Computed values

α-Al₂O₃ (0001) (hydroxylated, bridging OH: 15.3 nm⁻²), Al atom (bonded to 3 N, and to O of the surface) of intact adsorbed Al(NMe2)3, coverage 0.73 × 10¹⁴ cm⁻² by HSE06 ΔSCF on r2SCAN+rVV10 geometries (remark: its lab check passed, but had no case like this; its calibration, in a metal, may not carry over) => EB(Al 2p3/2) (adsorbate-free surface E_vac = 0, calibrated to one experimental line) 77.34 eV
pristine AlN(101̄0), surface Al atom (bonded to 3 N, and to N of the adsorbate; 0.1 Å above the adsorbate-free surface's top heavy atom) beside intact adsorbed SiH3(NMe2), coverage 1.08 × 10¹⁴ cm⁻² by r2SCAN ΔSCF on r2SCAN+rVV10 geometries (remark: its lab check passed, but had no case like this; its calibration, in a metal, may not carry over; at best metastable, as a reacted form is lower) => EB(Al 2p3/2) (adsorbate-free surface E_vac = 0, calibrated to one experimental line) 77.92 eV
adsorbate-free Al (111) facet, Al atom (in C2H6Al; bonded to 2 C, and to 2 Al of the surface) of the adsorbed product of the step AlHMe2 → AlMe2* + H*, coverage 0.91 × 10¹⁴ cm⁻² by RPBE ΔSCF on r2SCAN+rVV10 geometries (remark: its lab check passed, but had no case like this; the product may have lower forms) => Al 2p3/2 core-level binding energy relative to EF (calibrated against one experimental peak) 72.38 eV, ΔBE(Al 2p3/2) vs. the substrate peak -0.26 eV